DFT results

When Dy2SiO4Se (Pbcm) is calculated with DFT-HSE06 (remark: 4f levels left out), the computed least direct gap is 3.72 eV.

When C16H11NO2 (P-1) is calculated with r2SCAN+rVV10, the computed least direct gap is 2.61 eV.

We ran DFT-HSE06 on Ba2Cu2FeF11 (P32) and found that its computed least direct gap is 4.84 eV.

We ran DFT-HSE06 on Al17O21N3 (P1) and found that its computed least direct gap is 5.89 eV and its computed band gap with spin-orbit coupling is 5.87 eV.

We ran DFT-r2SCAN on Cs2PdPu3O12 (C2/m) and found that its computed least direct gap is 0.34 eV and its computed band gap with spin-orbit coupling is 0.09 eV.

We ran DFT-HSE06 on BiTlRb2O4 (I-4) and found that its computed least direct gap is 2.37 eV, its computed band gap with spin-orbit coupling is 1.59 eV and its computed least direct gap with spin-orbit coupling is 2.07 eV.

We ran DFT-HSE06 on Rb2YBiO4 (P2/m) and found that its computed least direct gap is 3.41 eV, its computed band gap with spin-orbit coupling is 2.53 eV and its computed least direct gap with spin-orbit coupling is 2.96 eV.

We ran DFT-HSE06 on V3TiO8 (Cc) and found that its computed least direct gap is 2.35 eV.

We ran DFT-HSE06 on Mg2CrO5B (Pbam) and found that its computed least direct gap is 5.11 eV.

When Al2CuO4 (Cm) is calculated with DFT-HSE06, the computed least direct gap is 0.81 eV.

When MnAgO3 (P4/mbm) is calculated with DFT-HSE06, the computed least direct gap is 0.52 eV.

When Li2TlYBr6 (R3) is calculated with DFT-HSE06, the computed least direct gap is 4.72 eV, the computed band gap with spin-orbit coupling is 4.34 eV and the computed least direct gap with spin-orbit coupling is 4.41 eV.

When GeNF (Cmc21) is calculated with DFT-HSE06, the computed least direct gap is 4.61 eV and the computed band gap with spin-orbit coupling is 4.48 eV.

When Rb5PTe (P4/mmm) is calculated with DFT-HSE06, the computed least direct gap is 0.96 eV, the computed band gap with spin-orbit coupling is 0.71 eV and the computed least direct gap with spin-orbit coupling is 0.96 eV.

When C2H8N5O3P (P21/c) is calculated with DFT-HSE06, the computed least direct gap is 5.42 eV and the computed band gap with spin-orbit coupling is 5.42 eV.

We ran DFT-HSE06 on K2Si4O9 (P63/m) and found that its computed least direct gap is 6.99 eV and its computed band gap with spin-orbit coupling is 6.64 eV.

We ran DFT-HSE06 on Bi3Ca6P (P21/c) and found that its computed least direct gap is 1.06 eV, its computed band gap with spin-orbit coupling is 0.77 eV and its computed least direct gap with spin-orbit coupling is 0.77 eV.

When Hg2Cs2GeBr4 (I4/mmm) is calculated with DFT-HSE06, the computed least direct gap is 0.61 eV, the computed band gap with spin-orbit coupling is 0.14 eV and the computed least direct gap with spin-orbit coupling is 0.52 eV.

When AgSb2 (P21/c) is calculated with DFT-HSE06, the computed least direct gap is 1.04 eV, the computed band gap with spin-orbit coupling is 0.77 eV and the computed least direct gap with spin-orbit coupling is 1.01 eV.

We ran r2SCAN+rVV10 on CsTlAs (C2/m) and found that its computed least direct gap is 0.61 eV and its computed band gap with spin-orbit coupling is 0.20 eV.

We ran DFT-HSE06 on Lu2SrO4 (Fd-3m) and found that its computed least direct gap is 5.18 eV, its computed band gap with spin-orbit coupling is 4.89 eV and its computed least direct gap with spin-orbit coupling is 5.15 eV.

When Mn3Cr2Sn(PO4)6 (P1) is calculated with DFT-HSE06, the computed least direct gap is 1.47 eV.

We ran DFT-HSE06 on Mn3P2O8 (P21/c) and found that its computed least direct gap is 4.89 eV.

When Hg3SbBr3 (Pm) is calculated with r2SCAN+rVV10, the computed least direct gap is 0.69 eV and the computed band gap with spin-orbit coupling is 0.70 eV.